Computed values

Within PET-OMat-S (machine-learned potential), a neutral Al-on-Ga antisite defect (AlGa) (site 1 of 2) in AlGaP<sub>2</sub> (space group P-4m2, no. 115) (24-atom supercell, elemental reference states) is found to have a formation energy of -0.41 eV. Cd<sub>2</sub>HfSnO<sub>6</sub> (space group R3, no. 146) was studied in AM05, where its harmonic average of the effective mass of holes over crystal directions equals 2.409 m0. Within r2SCAN+rVV10, a neutral Ta vacancy (site 3 of 3) in Ta6AlSiC4 (space group P-6m2) (48-atom cell) is found to have a N(E) within ~0.4 eV of E<sub>F</sub> of 0.297 states/eV per atom. A neutral vacant Cd site (VCd) (site 1 of 4) in MgCd<sub>4</sub>STe<sub>4</sub> (space group Cm, no. 8) (supercell of 30 atoms) was studied in DFT (PBE), where its average displacement of first-nearest-neighbor atoms away from the defect site equals -0.170 Å and its maximum change in position of a host atom equals 0.237 Å.